Relaxed structures from a DFT study of O on P's site at the In core of the 90° Shockley partial in InP (F-43m)

They can include metastable forms and reference structures, such as a clean host or a free molecule. Learned potentials proposed many of the starting structures, and made any amorphous part.

The defect in the dipole's cell (In288OP287, charge +3), relaxed in r2SCAN:
576
Lattice="20.4103 -20.5032 0.021 22.9027 20.5032 -0.0398 0 0 16.707" pbc="T T T"
P 11.419 -10.674 0.017
In 21.091 -9.825 0.005
In 28.28 -9.816 0.004
P 21.139 -7.267 0.009
P 28.305 -7.267 0.007
In 16.335 -6.405 0.006
In 23.549 -6.403 0.008
In 30.704 -6.425 0.027
P 30.782 -3.862 0.011
P 37.694 -3.926 -0.002
P 16.477 -3.847 0.009
P 23.693 -3.844 0.005
In 18.928 -2.993 0.012
In 26.099 -2.959 -0.004
P 19.317 -0.452 0.027
In 21.738 0.434 -0.004
P 36.888 2.936 -0.01
P 22.055 2.981 0.001
In 17.366 3.901 -0.003
In 24.478 3.859 -0.007
P 17.433 6.441 0.01
P 24.592 6.414 -0.003
P 31.884 6.356 0.036
In 34.309 7.242 -0.01
In 12.668 7.284 -0.017
In 19.831 7.279 -0.001
In 27.015 7.257 -0.001
P 12.653 9.814 -0.008
P 19.837 9.828 0.004
P 27.051 9.82 -0.009
In 15.051 10.643 0.037
In 22.234 10.686 -0.011
In 29.47 10.67 0.001
P 22.178 13.244 -0.019
P 29.44 13.239 -0.025
In 17.396 14.031 -0.003
In 24.581 14.089 -0.03
In 31.868 3.776 0.112
P 15.008 13.186 0.091
In 14.562 0.587 0.209
In 33.186 -3.084 0.29
P 33.935 -0.613 0.9
In 12.023 0.65 1.376
P 36.009 -0.627 1.739
P 12.723 -3.684 1.947
In 6.768 3.9 1.948
In 12.662 -6.287 2.038
P 7.14 -0.463 2.046
P 30.046 -0.497 2.007
In 4.677 0.424 2.042
In 25.373 0.443 1.998
In 40.858 0.447 2.029
P 4.419 2.975 2.046
P 11.441 3.072 1.983
In 13.808 3.982 2.046
In 9.08 7.299 2.049
In 23.227 17.507 2.038
P 22.863 20.059 2.029
P 17.66 -17.506 2.076
In 20.073 -16.651 2.071
P 19.931 -14.1 2.083
P 27.106 -14.073 2.063
In 15.035 -13.271 2.096
In 22.332 -13.247 2.078
P 15.04 -10.69 2.093
P 22.298 -10.695 2.084
P 29.457 -10.673 2.09
In 31.866 -9.88 2.095
In 10.213 -9.777 2.106
In 17.468 -9.831 2.098
In 24.699 -9.843 2.079
P 17.519 -7.263 2.106
P 24.73 -7.288 2.085
P 31.847 -7.35 2.098
P 10.228 -7.182 2.084
In 19.947 -6.413 2.1
In 27.122 -6.42 2.089
P 20.096 -3.851 2.109
P 27.226 -3.865 2.08
P 5.204 -3.846 2.086
In 36.516 -3.139 2.102
In 7.634 -3.018 2.102
In 15.265 -2.951 2.072
In 22.524 -2.978 2.091
In 29.622 -3.037 2.095
P 22.927 -0.435 2.072
In 18.225 0.429 2.143
P 18.475 2.981 2.093
P 25.696 2.989 2.069
In 35.553 3.718 2.08
In 20.883 3.849 2.091
In 28.156 3.82 2.075
P 35.513 6.316 2.067
P 20.994 6.404 2.09
P 28.238 6.388 2.082
P 13.847 6.501 2.087
In 30.674 7.23 2.128
In 16.26 7.282 2.1
In 23.398 7.271 2.086
P 16.25 9.82 2.12
P 23.429 9.831 2.081
P 30.704 9.815 2.09
In 18.644 10.669 2.096
In 25.84 10.68 2.078
P 18.589 13.219 2.094
P 25.801 13.244 2.064
In 20.974 14.086 2.073
In 28.214 14.09 2.065
P 20.843 16.643 2.053
In 34.229 -6.529 2.226
P 15.823 -0.446 2.174
P 33.039 2.883 2.25
P 34.167 -3.994 2.413
In 32.35 0.416 2.65
P 12.026 -0.345 3.897
P 39.576 -0.435 4.047
In 28.822 0.426 4.04
In 37.09 0.429 3.986
P 13.858 -7.183 4.147
In 11.585 -2.89 4.106
P 26.434 -0.442 4.135
In 1.147 0.431 4.141
In 7.85 0.67 4.134
P 14.886 2.989 4.137
P 36.875 2.974 4.144
P 7.926 3.149 4.138
In 39.32 3.838 4.123
In 10.35 3.927 4.09
P 10.27 6.46 4.136
P 24.443 16.645 4.133
In 19.643 17.527 4.129
P 21.262 -17.522 4.17
In 23.648 -16.652 4.169
P 16.292 -14.106 4.175
P 23.522 -14.109 4.174
In 18.712 -13.254 4.174
In 25.907 -13.251 4.167
P 11.419 -10.68 4.19
P 18.688 -10.695 4.177
P 25.868 -10.709 4.176
In 28.256 -9.858 4.177
In 13.832 -9.775 4.168
In 21.102 -9.842 4.177
P 21.146 -7.284 4.179
P 28.251 -7.324 4.18
In 30.663 -6.583 4.192
In 16.312 -6.374 4.188
In 23.555 -6.425 4.177
In 9.019 -6.298 4.181
P 30.64 -4.064 4.169
P 23.689 -3.866 4.173
P 37.709 -3.9 4.202
P 16.423 -3.807 4.2
P 9.044 -3.679 4.168
In 3.941 -3.012 4.17
In 18.896 -2.974 4.188
In 26.09 -2.989 4.166
P 3.569 -0.456 4.152
In 14.576 0.432 4.2
In 21.767 0.433 4.187
P 29.353 2.945 4.184
P 22.062 2.983 4.176
In 17.302 3.836 4.177
In 24.488 3.851 4.16
P 31.879 6.349 4.24
P 17.401 6.392 4.189
P 24.605 6.413 4.168
In 19.804 7.25 4.179
In 34.309 7.231 4.159
In 12.664 7.31 4.174
In 27.027 7.269 4.166
P 12.643 9.839 4.181
P 19.827 9.805 4.18
P 27.071 9.839 4.162
In 15.058 10.626 4.216
In 22.224 10.673 4.171
In 29.493 10.708 4.171
P 22.175 13.232 4.161
P 29.496 13.295 4.15
In 17.399 14.048 4.189
In 24.575 14.084 4.152
P 19.324 -0.437 4.254
In 31.85 3.769 4.331
P 15.029 13.161 4.268
In 32.925 -3.118 4.492
P 32.247 -0.632 5.129
P 30.168 -0.631 5.951
P 36.123 -0.5 6.128
In 40.827 0.435 6.137
In 11.363 0.638 6.096
In 29.582 -3.124 6.243
In 7.645 -3.001 6.24
In 4.694 0.432 6.246
P 4.425 2.98 6.247
P 11.449 3.128 6.24
In 28.122 3.85 6.245
P 35.563 6.404 6.247
In 9.086 7.298 6.228
P 25.806 13.243 6.238
In 20.977 14.095 6.246
In 28.22 14.093 6.235
P 20.842 16.654 6.22
In 23.229 17.518 6.22
P 22.866 20.07 6.178
P 17.641 -17.514 6.26
In 20.062 -16.662 6.271
P 19.922 -14.109 6.269
P 27.109 -14.061 6.273
In 22.325 -13.256 6.27
In 15.077 -13.225 6.261
P 15.055 -10.656 6.251
P 22.29 -10.702 6.272
P 29.461 -10.671 6.264
In 24.691 -9.853 6.273
In 31.863 -9.859 6.295
In 10.213 -9.783 6.28
In 17.483 -9.821 6.26
P 17.532 -7.26 6.259
P 24.716 -7.298 6.273
P 31.848 -7.326 6.304
P 10.225 -7.186 6.278
In 19.957 -6.412 6.263
In 27.109 -6.446 6.27
In 12.667 -6.323 6.258
P 20.103 -3.856 6.261
P 27.189 -3.896 6.267
P 5.217 -3.84 6.254
P 12.731 -3.723 6.257
In 22.53 -2.986 6.26
In 36.509 -3.046 6.273
In 15.241 -2.918 6.307
P 7.155 -0.439 6.259
P 22.932 -0.445 6.269
In 18.067 0.437 6.312
In 25.343 0.457 6.25
P 18.448 2.979 6.277
P 25.678 3 6.257
In 20.87 3.839 6.261
In 35.648 3.843 6.271
In 6.77 3.914 6.321
In 13.883 3.927 6.26
P 20.99 6.398 6.266
P 28.228 6.41 6.262
P 13.843 6.459 6.255
In 16.251 7.272 6.281
In 23.398 7.264 6.255
In 30.66 7.256 6.305
P 16.247 9.812 6.304
P 23.432 9.826 6.257
P 30.698 9.833 6.267
In 18.645 10.657 6.269
In 25.844 10.677 6.25
P 18.598 13.206 6.267
In 34.241 -6.52 6.371
P 15.569 -0.363 6.409
P 33.226 2.942 6.428
P 34.192 -3.98 6.486
In 33.843 0.466 6.818
P 10.545 -0.511 8.166
In 29.12 0.436 8.193
In 37.361 0.404 8.16
In 13.844 -9.807 8.348
In 28.28 -9.81 8.347
P 13.892 -7.23 8.327
In 16.335 -6.403 8.35
P 16.479 -3.842 8.347
In 11.298 -3.007 8.283
In 26.098 -2.959 8.347
P 39.75 -0.455 8.263
P 19.317 -0.45 8.347
P 26.63 -0.432 8.264
In 1.143 0.429 8.32
In 21.738 0.435 8.332
P 36.89 2.937 8.339
P 22.055 2.983 8.348
P 29.388 2.976 8.311
In 24.479 3.861 8.343
In 39.303 3.852 8.313
In 10.3 3.971 8.348
P 24.593 6.416 8.349
P 10.266 6.491 8.323
In 34.308 7.243 8.341
In 12.674 7.287 8.347
P 12.655 9.815 8.349
P 27.051 9.824 8.345
In 22.239 10.693 8.346
P 29.439 13.244 8.334
P 22.188 13.252 8.337
In 24.592 14.101 8.329
P 24.469 16.663 8.307
In 19.641 17.492 8.315
P 21.294 -17.518 8.363
In 23.695 -16.656 8.39
P 16.287 -14.093 8.354
P 23.535 -14.108 8.363
In 18.705 -13.239 8.354
In 25.92 -13.244 8.374
P 11.419 -10.674 8.371
P 18.679 -10.679 8.355
P 25.894 -10.692 8.367
In 21.092 -9.826 8.354
P 21.14 -7.267 8.358
P 28.305 -7.262 8.359
In 8.946 -6.386 8.373
In 23.549 -6.404 8.354
In 30.705 -6.425 8.381
P 30.782 -3.862 8.366
P 37.696 -3.926 8.35
P 8.852 -3.81 8.381
P 23.693 -3.844 8.353
In 3.975 -2.992 8.355
In 18.93 -2.99 8.354
P 3.599 -0.438 8.36
In 8.202 0.49 8.396
P 7.957 3.031 8.425
P 14.969 3.123 8.391
In 17.363 3.912 8.379
P 17.434 6.449 8.373
P 31.884 6.357 8.389
In 19.833 7.285 8.359
In 27.016 7.26 8.353
P 19.841 9.834 8.362
In 15.053 10.644 8.393
In 29.47 10.673 8.358
P 15.009 13.187 8.446
In 17.397 14.031 8.35
In 31.867 3.777 8.463
In 33.185 -3.084 8.643
In 14.537 0.611 8.583
P 33.933 -0.613 9.253
In 12.056 0.6 9.893
P 36.008 -0.627 10.088
P 12.764 -3.734 10.312
In 25.372 0.444 10.347
P 17.642 -17.509 10.43
In 20.047 -16.647 10.43
P 19.921 -14.096 10.438
In 15.033 -13.271 10.444
In 22.319 -13.236 10.44
P 15.039 -10.69 10.443
P 22.29 -10.684 10.44
P 29.452 -10.648 10.44
In 17.465 -9.828 10.445
In 24.686 -9.82 10.437
P 24.723 -7.27 10.441
In 19.946 -6.409 10.447
In 27.119 -6.415 10.44
In 12.678 -6.324 10.395
P 27.224 -3.86 10.433
In 22.523 -2.974 10.438
In 29.621 -3.035 10.449
In 15.293 -2.943 10.422
P 30.043 -0.495 10.361
P 22.925 -0.432 10.413
In 40.856 0.445 10.369
P 11.351 3.025 10.43
P 25.699 2.99 10.418
In 35.549 3.717 10.428
In 28.158 3.821 10.426
In 20.897 3.854 10.445
P 35.512 6.314 10.417
P 21.003 6.409 10.445
P 28.24 6.389 10.434
In 9.066 7.335 10.396
In 23.407 7.28 10.44
P 23.44 9.841 10.436
P 30.705 9.816 10.445
In 25.851 10.698 10.432
P 18.585 13.214 10.448
P 25.822 13.266 10.421
In 20.972 14.083 10.427
In 28.237 14.13 10.425
P 20.841 16.64 10.404
In 23.225 17.505 10.391
P 22.862 20.055 10.355
P 27.123 -14.102 10.476
In 31.868 -9.879 10.452
In 10.215 -9.78 10.464
P 17.518 -7.26 10.452
P 31.847 -7.349 10.453
P 10.235 -7.186 10.451
P 5.246 -3.797 10.454
P 20.095 -3.847 10.454
In 36.515 -3.139 10.454
In 7.659 -2.881 10.514
P 15.87 -0.442 10.497
In 4.762 0.428 10.469
In 18.258 0.428 10.476
P 4.491 2.981 10.487
P 18.496 2.981 10.452
In 13.743 3.955 10.463
P 13.828 6.477 10.454
In 30.675 7.23 10.482
In 16.244 7.269 10.463
P 16.24 9.809 10.477
In 18.636 10.663 10.452
In 34.229 -6.529 10.581
P 7.241 -0.294 10.596
P 33.036 2.883 10.601
In 6.867 3.863 10.611
P 34.166 -3.994 10.766
In 32.348 0.416 11.002
P 12.277 -0.427 12.255
In 37.086 0.427 12.335
P 39.57 -0.441 12.387
In 28.819 0.427 12.394
P 21.229 -17.525 12.523
In 23.604 -16.647 12.528
P 16.282 -14.104 12.528
P 23.511 -14.1 12.528
In 18.699 -13.246 12.525
In 25.891 -13.219 12.524
P 11.423 -10.687 12.543
P 18.68 -10.687 12.529
P 25.857 -10.684 12.53
In 13.837 -9.783 12.526
In 21.092 -9.83 12.529
In 28.248 -9.845 12.529
P 21.14 -7.273 12.533
P 28.248 -7.314 12.533
P 13.867 -7.195 12.512
In 30.662 -6.58 12.545
In 16.317 -6.377 12.54
In 23.547 -6.409 12.53
In 9.027 -6.265 12.539
P 30.639 -4.062 12.522
P 23.683 -3.852 12.527
P 9.07 -3.644 12.542
In 3.926 -3.01 12.523
In 18.905 -2.974 12.541
In 26.088 -2.986 12.52
In 11.631 -2.911 12.46
P 3.512 -0.47 12.484
P 26.429 -0.439 12.489
In 1.111 0.427 12.479
In 21.781 0.433 12.537
P 29.352 2.945 12.538
P 14.91 2.972 12.499
P 22.078 2.983 12.527
P 36.861 2.971 12.496
O 7.906 3.253 12.508
In 17.311 3.837 12.529
In 39.299 3.839 12.474
In 10.093 3.906 12.477
In 24.5 3.854 12.512
P 10.198 6.444 12.478
P 17.405 6.39 12.544
P 24.612 6.417 12.521
In 19.807 7.249 12.532
In 34.31 7.226 12.513
In 12.622 7.262 12.535
In 27.033 7.275 12.519
P 12.622 9.802 12.536
P 19.827 9.803 12.533
P 27.078 9.846 12.515
In 22.224 10.672 12.524
In 29.499 10.72 12.524
P 22.173 13.229 12.514
P 29.508 13.308 12.505
In 17.389 14.038 12.541
In 24.574 14.08 12.505
P 24.433 16.637 12.485
In 19.636 17.521 12.479
P 37.702 -3.908 12.555
P 16.434 -3.81 12.553
P 19.342 -0.439 12.598
In 14.694 0.405 12.583
P 31.879 6.347 12.594
In 15.037 10.605 12.57
P 15.019 13.145 12.621
In 8.393 0.839 12.656
In 31.849 3.767 12.685
In 32.925 -3.117 12.845
P 32.247 -0.631 13.483
In 10.887 0.703 14.029
P 30.167 -0.629 14.305
In 6.849 3.857 14.41
P 36.127 -0.5 14.483
P 7.006 -0.38 14.512
In 40.804 0.43 14.484
P 4.47 2.972 14.528
P 11.389 3.139 14.522
P 22.834 20.061 14.517
P 17.611 -17.519 14.608
In 20.022 -16.658 14.612
P 19.908 -14.104 14.618
P 27.12 -14.107 14.57
In 15.075 -13.225 14.62
In 22.308 -13.243 14.615
P 15.055 -10.656 14.614
P 22.28 -10.691 14.622
P 29.452 -10.655 14.616
In 31.861 -9.86 14.647
In 10.216 -9.785 14.629
In 17.482 -9.818 14.619
In 24.677 -9.83 14.623
P 17.53 -7.257 14.618
P 24.71 -7.28 14.625
P 10.233 -7.191 14.622
In 19.956 -6.408 14.623
In 27.108 -6.444 14.628
In 12.672 -6.322 14.62
P 20.102 -3.852 14.622
P 27.188 -3.894 14.622
P 5.212 -3.838 14.597
P 12.746 -3.73 14.626
In 29.581 -3.122 14.597
In 22.528 -2.982 14.62
In 36.509 -3.047 14.626
In 7.611 -2.9 14.569
P 22.927 -0.441 14.631
In 4.614 0.409 14.582
In 25.341 0.458 14.608
P 18.474 2.973 14.619
P 25.68 3 14.613
In 20.887 3.839 14.611
In 35.645 3.841 14.628
In 13.819 3.905 14.577
In 28.123 3.85 14.6
P 13.835 6.441 14.604
P 20.996 6.398 14.617
P 28.229 6.41 14.616
P 35.562 6.402 14.603
In 9.068 7.322 14.58
In 16.24 7.264 14.629
In 23.403 7.264 14.608
P 23.434 9.825 14.609
P 30.7 9.832 14.618
In 18.637 10.651 14.62
In 25.846 10.677 14.603
P 18.591 13.2 14.619
P 25.807 13.242 14.591
In 20.97 14.088 14.598
In 28.22 14.099 14.586
P 20.829 16.647 14.573
In 23.214 17.51 14.568
P 31.847 -7.327 14.655
In 34.24 -6.521 14.723
In 15.253 -2.933 14.663
In 18.116 0.43 14.675
In 30.662 7.256 14.658
P 16.24 9.804 14.655
P 34.192 -3.98 14.839
P 15.646 -0.392 14.788
P 33.224 2.941 14.783
In 33.845 0.465 15.172
P 10.531 -0.436 16.327
In 29.12 0.436 16.548
In 37.362 0.403 16.519
In 11.27 -2.917 16.594
P 39.752 -0.454 16.626
P 26.629 -0.432 16.621
In 8.157 0.43 16.607
P 7.956 2.993 16.561
In 10.286 3.969 16.64
P 21.277 -17.518 16.677
In 23.679 -16.656 16.658
P 16.287 -14.094 16.712
P 23.531 -14.108 16.691
In 18.704 -13.239 16.711
In 25.918 -13.246 16.673
P 18.679 -10.679 16.713
P 25.893 -10.694 16.692
In 13.842 -9.802 16.71
P 13.889 -7.223 16.695
In 8.947 -6.382 16.702
P 8.85 -3.81 16.674
In 3.953 -3.009 16.688
P 3.506 -0.465 16.687
In 1.082 0.426 16.668
P 29.388 2.976 16.667
P 14.976 3.101 16.687
In 39.301 3.851 16.674
P 10.258 6.492 16.661
P 24.449 16.649 16.656
In 19.639 17.492 16.671
